First-principles data

We ran r2SCAN meta-GGA on rhombohedral LiNaO4Sc2 (R-3m) and found that its density is 3.51 g/cm³, its energy above competing phases is 24 meV/atom and its cohesive energy is 5.92 eV/atom.

When cubic Ba2O6TiZr (Fm-3m) is calculated with r2SCAN meta-GGA, the binding energy of a hydrogen-like acceptor is 2.96 meV, the orbital radius of a hydrogen-like acceptor is 19.8 Å and the static permittivity that screens a point charge is 129.7.

We ran DFT (PBE) on H2N–Si–NH–Si–Cl dimers and found that its strain and crowding energy is 0.31 eV per dimer and its ionisation energy is 4.61 eV.

When hexagonal Au3BaSi3Th2 (P-6m2) is calculated with DFT (PBE), the volume is 24 Å³ per atom.

We ran r²SCAN+rVV10 on orthorhombic O4SiSn (Cmcm) and found that its hole mass in the heaviest direction is 3.29 mₑ, its holes' distance to the next band at their edge is 0.61 eV, its electrons' least distance to the next band, among the states near their edge is 3.76 eV and its holes' least distance to the next band, among the states near their edge is 0.36 eV.

We ran r2SCAN meta-GGA on hexagonal Ca3GaN3 (P6_3/m) and found that its volume is 16 Å³ per atom.

When tetragonal AlDy5Pd2 (I4/mcm) is calculated with r2SCAN meta-GGA, the density is 8.74 g/cm³, the energy above competing phases is 32 meV/atom and the states at Fermi level is 0.92 per eV per atom.

We ran DFT (PBE) on the H2N-Si-CH2-Si-NH2 dimer configuration (strain ε = −1%) and found that its strain and crowding energy is 0.68 eV per dimer and its ionisation energy is 3.24 eV.